DFT results

When WMoSe2Te2 (P3m1) (+1.5% biaxial strain in the (0001) plane) is calculated with PBE+D3(BJ), the minimum optical phonon frequency ω<sub>min</sub> at the Γ point (imaginary modes negative) is 28.55 1/cm.